First-principles data

- trigonal GaAl₂P₂As (P3m1, trigonal), under uniaxial strain of +1% in the [112̄0] direction: ωB97X computed bandgap energy 6.55 eV
- orthorhombic LaAu₂Si₂ (Fmmm, orthorhombic): hybrid DFT (HSE06) computed bandgap energy 0.00 eV
- vacancy-ordered double perovskite cesium hafnium bromide (Fm3̄m, cubic), Fm-3m starting geometry: r²SCANh computed bandgap energy 4.36 eV
- monoclinic OsRuP₄ (P2/m, monoclinic): PBEsol+DMFT computed bandgap energy 0.67 eV
- hexagonal NbIrCo (P6₃/mmc, hexagonal): DFT (LDA) computed bandgap energy 0.00 eV
- trigonal LaAgCdSb₂ (P3m1, trigonal): DFT (LDA) (remark: doubtful: the gap is so narrow that the bands may be crossed or inverted) computed bandgap energy 0.02 eV
- orthorhombic CsIn₃Br₄ (Cmmm, orthorhombic): r²SCAN+SOC computed bandgap energy 2.05 eV
- orthorhombic HfAgNiCu (Pmmm, orthorhombic), in the unit cell of HfRhNiCu: LDA (VWN) computed bandgap energy 0.00 eV